{"formula": "Mg3Zn3S4Te2", "sg": "P3m1", "xc": "PET-OMat-S (machine-learned potential)", "mean atomic volume [A^3/atom]": 24.9}
{"formula": "tetragonal HfAu4Al3", "sg": "P4/mmm, no. 123", "xc": "PET-OMat-S (machine-learned potential)", "mean atomic volume [A^3/atom]": 17.3}
{"formula": "rhombohedral ordered In0.5Al0.5N", "sg": "R3m, no. 160", "case": "biaxially strained by +3% in the (10-10) plane", "xc": "SevenNet-0 (machine-learned potential)", "mean atomic volume [A^3/atom]": 13.8}
{"formula": "trigonal ordered Sn0.75Ge0.25S1.5Se0.5", "sg": "P3m1, no. 156", "xc": "rVV10", "mean atomic volume [A^3/atom]": 23.7}
{"formula": "tetragonal SrB2C2", "sg": "I4/mcm, no. 140", "xc": "GGA-PBEsol", "mean atomic volume [A^3/atom]": 11.6}
{"formula": "tetragonal CaMo2O4", "sg": "I41/amd, no. 141", "xc": "HSE06", "mean atomic volume [A^3/atom]": 12.1}
{"formula": "hexagonal YCuAs", "sg": "P63/mmc, no. 194", "xc": "r2SCAN+rVV10", "mean atomic volume [A^3/atom]": 18.7}
{"formula": "orthorhombic Li2Al", "sg": "Cmmm, no. 65", "xc": "HISS", "mean atomic volume [A^3/atom]": 16.4}